Compound & Symmetry & System & Theory & Remark & Result \\
\hline
NiSi$_{2}$ & Fm$\bar{3}$m & carbon interstitial (C$_\text{i}$), most favorable C site, 3 Si + 1 Ni coordination, μ_C = μ(diamond) & r²SCAN & not checked against measurements & solution energy E$_{sol}$ excluding zero-point energy 3.47 eV \\
cubic ScAl & Pm-3m, #221 & scandium-site sodium & PBEsol on r2SCAN geometries & not checked against measurements & solution energy of Na relative to bulk Na and bulk Sc 1.58 eV \\
ScAl$_{3}$ & Pm$\bar{3}$m & scandium-site potassium (KSc) & r²SCAN & not checked against measurements & solution energy of K relative to bulk K and bulk Sc 4.21 eV \\
interstitial Y in a-Si:H with 10 at.% H & - & defect charge +1, E$_{F}$ at mid-gap, mean over cells (lowest-energy site in each) & r2SCAN+rVV10 on r2SCAN geometries & not checked against measurements; a learned potential made the glass; the glass settled further in some cells & heat of solution relative to bulk Y -1.47 eV; dissolution energy with respect to a free Y atom -5.81 eV \\
NbN & P$\bar{6}$m2 & nitrogen-site germanium (GeN), chemical potentials bounded by the elemental phases or spontaneous vacancy formation, competing compounds not considered & r²SCAN & not checked against measurements & Ge impurity formation energy in the Nb-rich limit, referenced to bulk Ge 3.96 eV; Ge impurity formation energy in the N-rich limit, referenced to bulk Ge 6.62 eV \\
ZrSi$_{2}$ & Cmcm & silicon-site copper (CuSi), most stable of the symmetry-inequivalent sites, chemical-potential limits from the pure elements or the onset of spontaneous vacancies, other compounds neglected & PBEsol on r2SCAN geometries & not checked against measurements & Cu impurity formation energy in the Zr-rich limit, referenced to bulk Cu -0.85 eV; Cu impurity formation energy in the Si-rich limit, referenced to bulk Cu 0.29 eV \\
an extra Al atom in amorphous GeSe2 & - & charge +1, Fermi level at mid-gap, mean over cells' lowest sites & r2SCAN+rVV10 on r2SCAN geometries & not checked against measurements; a learned potential made the glass; the guest binds to a flaw of the glass in some cells & heat of solution relative to bulk Al -1.74 eV; dissolution energy with respect to a free Al atom -5.48 eV \\
IrSi & Pnma & iridium-site antimony (SbIr) & optB86b-vdW on r2SCAN geometries & not checked against measurements & solution energy of Sb relative to bulk Sb and bulk Ir 2.83 eV \\
extra Mg atom in borophosphosilicate glass at a 3:2:14 ratio of B to P to Si & - & defect charge +2, E$_{F}$ at mid-gap, mean over cells (lowest-energy site in each) & r²SCAN & not checked against measurements; the glass is a bond-switching model & heat of solution relative to bulk Mg -1.26 eV; dissolution energy with respect to a free Mg atom -2.97 eV \\
NbB$_{2}$ & P6/mmm & niobium-site tungsten (WNb) & r²SCAN & not checked against measurements; the ideal crystal is unstable in this method & solution energy of W relative to bulk W and bulk Nb 2.09 eV \\
Al$_{3}$Ni$_{2}$ & P$\bar{3}$m1 & P trapped at a vacancy of Ni, 8 Al and 3 Ni around P, counting Ni vacancy formation relative to pure Ni, P supplied by PH$_{3}$ with loss of H$_{2}$ & PBEsol on rescaled r2SCAN geometries & not checked against measurements & solution energy E$_{sol}$ excluding zero-point energy 1.81 eV; impurity solution energy after r2SCAN zero-point correction 1.61 eV \\
interstitial Ga in amorphous Ti$_{47}$N$_{33}$O$_{20}$ & - & relaxed from the largest voids, site-averaged & PBEsol on r2SCAN geometries & not checked against measurements; a learned potential made the glass; the glass settled further at some sites & heat of solution relative to bulk Ga 1.23 eV \\
interstitial Mn in amorphous Al$_{2}$O$_{3}$ & - & defect charge +3, E$_{F}$ at mid-gap, mean over cells (lowest-energy site in each) & r²SCAN & not checked against measurements; a learned potential made the glass; the glass settled further in some cells & heat of solution relative to bulk Mn 1.46 eV; dissolution energy with respect to a free Mn atom -1.77 eV \\
IrAl & Pm-3m & Sc on Al's site & optB86b-vdW on r2SCAN geometries & not checked against measurements & solution energy of Sc relative to bulk Sc and bulk Al -0.36 eV \\
MoN & Pnma & B trapped at a vacancy of Mo, B coordinated by 3 N, vacancy formation energy included, B from B$_{2}$H$_{6}$ releasing H$_{2}$, removed Mo referenced to elemental Mo & r²SCAN & not checked against measurements; the defect's cell may have distorted, which slightly raises its energy & solution energy E$_{sol}$ excluding zero-point energy 1.84 eV; dissolution energy including zero-point vibrational energy 1.55 eV \\
interstitial V in amorphous Si$_{3}$N$_{4}$ & - & defect charge +3, E$_{F}$ at mid-gap, mean over cells (lowest-energy site in each) & DD-PBE0 on r2SCAN geometries & not checked against measurements; a learned potential made the glass; the guest binds to a flaw of the glass in some cells & dissolution energy with respect to a free V atom -2.69 eV \\
interstitial B in amorphous W$_{36}$Si$_{14}$N$_{50}$ & - & relaxed from the largest voids, site-averaged & r²SCAN & not checked against measurements; a learned potential made the glass; the glass settled further at some sites & heat of solution relative to bulk B -0.64 eV \\
TaC & Fm-3m & Ga on Ta's site & PBEsol on r2SCAN geometries & not checked against measurements & solution energy of Ga relative to bulk Ga and bulk Ta 3.91 eV \\
interstitial Rh in amorphous Hf$_{2}$Si$_{2}$O$_{5}$N$_{2}$ & - & defect charge +2, E$_{F}$ at mid-gap, mean over cells (lowest-energy site in each) & HSE06 on r2SCAN geometries & not checked against measurements; a learned potential made the glass & dissolution energy with respect to a free Rh atom -2.32 eV \\
amorphous GeS2 & - & one CO molecule, at one cell's lowest site, centred 3.73 Å from the nearest atom of the undisturbed glass, closest contact O to S 3.42 Å & PBE0-D3(BJ) on r2SCAN+rVV10 geometries & not checked against measurements; a learned potential made the glass & incorporation energy relative to the isolated gas species (negative if bound) -0.31 eV \\
RuSi & Pm$\bar{3}$m & ruthenium-site sodium (NaRu) & PBEsol on r2SCAN geometries & not checked against measurements & solution energy of Na relative to bulk Na and bulk Ru 4.14 eV \\
interstitial Sn in amorphous Zr$_{2}$Al$_{2}$O$_{7}$ & - & in the 0 charge state, mean over the most stable site of each cell & HSE06 on r2SCAN geometries & not checked against measurements; a learned potential made the glass; charge or spin leaves the guest in some cells & dissolution energy with respect to a free Sn atom 0.17 eV \\
Ti$_{5}$Si$_{3}$ & P6$_{3}$/mcm & silicon-site calcium (CaSi) & RPBE on r2SCAN geometries & not checked against measurements & solution energy of Ca relative to bulk Ca and bulk Si 6.03 eV \\
AlNi & Pm$\bar{3}$m & nickel-site antimony (SbNi), chemical potentials bounded by the elemental phases or spontaneous vacancy formation, competing compounds not considered & optB86b-vdW on r2SCAN geometries & not checked against measurements; may not be converged with the cell's size & Sb impurity formation energy in the Ni-rich limit, referenced to bulk Sb 4.04 eV; Sb impurity formation energy in the Al-rich limit, referenced to bulk Sb 2.98 eV \\
Pd dissolved interstitially in a-SiCN:H with 39% H & - & defect charge +1, E$_{F}$ at mid-gap, mean over cells (lowest-energy site in each) & HSE06 on r2SCAN geometries & not checked against measurements; the glass is a bond-switching model & dissolution energy with respect to a free Pd atom -0.81 eV \\
AlTa$_{2}$C & P6$_{3}$/mmc & aluminum-site tin (SnAl) & PBEsol on r2SCAN geometries & not checked against measurements & solution energy of Sn relative to bulk Sn and bulk Al 0.47 eV \\
amorphous MgAl2O4 & - & one triplet O2 molecule, at one cell's lowest site, centred 2.29 Å from the nearest atom of the undisturbed glass, closest contact O to Mg 2.24 Å & r2SCAN on r2SCAN+rVV10 geometries & not checked against measurements; a learned potential made the glass; bonds of the glass change; the search can miss sites where the gas takes an electron or reacts & incorporation energy relative to the isolated gas species (negative if bound) 0.59 eV \\
an extra W atom in hydrogenated amorphous silicon carbonitride (SiCN:H) with 21% H & - & charge +1, Fermi level at mid-gap, mean over cells' lowest sites & HSE06 on r2SCAN geometries & not checked against measurements; the glass is a bond-switching model; the guest binds to a flaw of the glass in some cells; the glass settled further in some cells & dissolution energy with respect to a free W atom -5.72 eV \\
amorphous-phase Zr$_{2}$Al$_{2}$O$_{7}$ & - & one triplet O2 molecule, most stable site in a single supercell, center 0.97 Å from the nearest unperturbed host atom, shortest guest–host distance d(O–Al) = 2.00 Å & rev-vdW-DF2 on r2SCAN+rVV10 geometries & not checked against measurements; a learned potential made the glass; bonds of the glass change; the search can miss sites where the gas takes an electron or reacts & incorporation energy relative to the isolated gas species (negative if bound) 1.72 eV \\
TaSi$_{2}$ & P6$_{2}$22 & tantalum-site rhenium (ReTa), chemical potentials bounded by the elemental phases or spontaneous vacancy formation, competing compounds not considered & PBEsol on r2SCAN geometries & not checked against measurements & Re impurity formation energy in the Ta-rich limit, referenced to bulk Re 0.80 eV; Re impurity formation energy in the Si-rich limit, referenced to bulk Re -0.94 eV \\
interstitial In in amorphous Ti$_{37}$Al$_{27}$C$_{36}$ & - & relaxed from the largest voids, site-averaged & PBEsol on r2SCAN geometries & not checked against measurements; a learned potential made the glass; an estimate, as the glass settled further at some sites & heat of solution relative to bulk In 1.11 eV \\
AlMo$_{3}$ & Pm$\bar{3}$n & molybdenum-site sodium (NaMo) & RPBE on r2SCAN geometries & not checked against measurements & solution energy of Na relative to bulk Na and bulk Mo 3.83 eV \\